- Ti3Se (Cmcm), (010) surface, 9.4 Å film: mBEEF (remark: doubtful: it includes the strain energy of another functional's geometry) surface energy σ 2.02 J/m²